formula & symmetry & functional & real relative permittivity (n² − k²) at 633 nm & optical dielectric constant (imaginary part, 633 nm) \\
\hline
Al$_{2}$Ti$_{6}$C & Fm$\bar{3}$m, No. 225 & r2SCAN & 5.2 & 18 \\
Rh2SiSb & Pmc21 & r2SCAN & 15 & 18 \\
Fe2Co & Cmmm & r2SCAN & -0.49 & 20 \\
CoZrSi$_{3}$ & Cmmm, No. 65 & r2SCAN & 9.3 & 20 \\
Ca2Ni3PtSb4 & P-4m2 & r2SCAN & -2.9 & 9.6 \\
TaHfSc$_{2}$C$_{4}$ & P2/m, No. 10 & r2SCAN & -0.75 & 11 \\
MnTl$_{2}$Br$_{4}$Cl & P4/mmm, No. 123 & r2SCAN+U+rVV10 & 3.5 & 0.43 \\
Ga$_{4}$Au$_{3}$Ca$_{2}$Sb & P$\bar{4}$m2, No. 115 & r2SCAN & -6.4 & 19 \\
CaAg4Sb2 & R-3m & r2SCAN & 15 & 27 \\
YMg5Ni & Cmcm & r2SCAN & -15 & 21 \\
Zn$_{2}$Cu$_{5}$Si & I4/mmm, No. 139 & r2SCAN & -9.1 & 13 \\
Ga$_{2}$PtTi & P4/mmm, No. 123 & r2SCAN & 2.8 & 18 \\
InYb$_{3}$C & Pm$\bar{3}$m, No. 221 & r2SCAN & 4.1 & 11 \\
Ga$_{3}$Cu$_{2}$Sr$_{2}$ & C2/m, No. 12 & r2SCAN & -5.8 & 13 \\
ordered RhGe$_{0.5}$Si$_{0.5}$ & Pmn2$_{1}$, No. 31 & r2SCAN & 19 & 15 \\
Rh2Al & Pnma & r2SCAN & -7.9 & 30 \\